Simulation summary

formula; system; functional; transition-state Bader charge of the reacting W atom [e]; transition-state Bader charge of the reacting N atom [e]; transition-state Bader charge of the reacting Al atom [e]; transition-state Bader charge of the reacting C atom [e]
clean (110) surface of tungsten; "reaction [C5H14NSi]* + Al(iBu)3 → iBu* + [C5H14NSi]Al(iBu)2* (Al(iBu)3 = triisobutylaluminium) at a full inhibitor layer of (dimethylamino)trimethylsilane (bound by SiMe3(NMe2) → SiC5H14N* + ½ H2; 2.0 per nm²), 1.48 nm² supercell"; r²SCAN+rVV10; 0.17; -1.59; 2.26; -0.44